Calculated properties

| Compound | Symmetry | Case | Theory | Remark | Electron affinity [eV] |
|---|---|---|---|---|---|
| Mg3BN3 (0001) surface | P6_3/m | slab thickness = 11.2 Å | PBEsol+D3(BJ) | - | 2.83 |
| KRuTeO6 (11-20) surface | P312 | slab thickness = 7.8 Å | HSE06 | not the ground state | 5.72 |
| Zn2NBr (1 0 0) surface | Pna2_1 | slab thickness = 15.5 Å | vdW-DF-cx | - | 4.05 |
| ScInCrF6 (1 0 0) surface | C2 | slab thickness = 8.7 Å | PBEsol+U | - | 2.86 |
| YFeF6 (1 1 0) surface | Fm-3m | slab thickness = 8.7 Å | HSE06 | - | 6.80 |
| CdZnS2 (0 1 0) surface | Pmc2_1 | slab thickness = 13.8 Å | r²SCAN+D3(BJ) | - | 3.86 |
| Ga6Te4SeS | - | neutral S-on-Te antisite defect (site 4 of 4) in a sheet, 60 atoms/cell | LDA | doubtful | 4.04 |
| Cs3Bi2Cl9 (0001) surface | P321 | slab thickness = 9.4 Å | HSE06 | - | 2.86 |
| RbIF | - | (101) surface slab, thickness ≈ 8 Å, indices referred to the ordered cell, K substituted for the outermost Rb | r2SCAN | - | 2.81 |
| MnSn2O2Cl2 | C2/m | sheet, 1 layer | r²SCAN+rVV10 | not the ground state | 3.37 |
| CuAsSe2 | - | (100) surface slab, thickness ≈ 8 Å, indices referred to the ordered cell, Bi substituted for the outermost As | LDA | - | 4.29 |
| Sr3In2P4 (0 0 1) surface | Pnnm | slab thickness = 6.4 Å | TASK | - | 3.06 |